Compound, Symmetry, Case, Functional, Volume [Å³/atom]
Sc2V2O7, No. 12, -, PET-OMat-S (machine-learned potential), 13.3
LiScPb2O6, No. 146, -0.8% uniaxial strain along [11-20], r²SCAN+rVV10, 12.4